Calculated properties

According to r²SCAN, Fe2Pt5 (C2/c) has a density of 17.59 g/cm³, an energy above competing phases of 66 meV/atom, a cohesive energy of 5.63 eV/atom and a states at Fermi level of 0.68 per eV per atom.
At the r²SCAN level, La7 Rh5 (C2/m) shows a density of 7.43 g/cm³, an energy above competing phases of 19 meV/atom, a cohesive energy of 5.26 eV/atom and a states at Fermi level of 0.62 per eV per atom.
At the r²SCAN level, B1 Ho4 S3 (R-3m) shows a density of 7.83 g/cm³, an energy above competing phases of 118 meV/atom and a states at Fermi level of 0.37 per eV per atom.
According to revTPSS, Ca1 Cu2 Ni3 (P6/mmm) has a density of 7.02 g/cm³ and a states at Fermi level of 0.74 per eV per atom.